Within rev-vdW-DF2, the reaction N2H4* → NH2NH* + H* on Ru(0001) precovered with 3.1 Me-amd per nm² (1.59 nm² cell, Me-amd: N,N'-dimethylacetamidinate) (remark: not checked against measurements) is found to have a reaction energy for separately adsorbed reactants and products of -0.85 eV.
Within HSE06, P on Si's site with added H near the interface of nitrided SiO2 on the polar faces of 4H-SiC (3.3 Å into the 4H-SiC from interface 1, the Si face, (0001), of 4H-SiC against nitrided SiO2) (remark: one site in one model) is found to have an integrated spin density in charge state +1 of 1 μ_B and a peak single-atom spin from Hirshfeld population analysis, on P, in the +1 charge state of 0.35 μ_B.